{"compound": "monoclinic HBO2", "space_group": "C2, #5", "system": "(100) surface", "method": "r²SCAN", "E_vac − E_VBM [eV]": 8.25}
{"compound": "monoclinic PbGdFeTiO6", "space_group": "P2_1, #4", "system": "(001) surface", "method": "r²SCAN", "E_vac − E_VBM [eV]": 4.68}
{"compound": "HBO", "space_group": "Pmmn", "system": "(011) surface", "method": "r2SCAN+rVV10", "E_vac − E_VBM [eV]": 8.42}
{"compound": "monoclinic Sc2S3", "space_group": "C2/m, #12", "system": "(100) surface", "method": "r²SCAN", "E_vac − E_VBM [eV]": 6.72}